[HSE06] ordered BaHf0.5Ti0.5O3 [Fm-3m, no. 225]: computed E_gap = 4.0 eV; vs measured: BaHf0.5Ti0.5O3 (alloy, amorphous): optical gap = 4.6 eV (film, spectroscopic ellipsometry)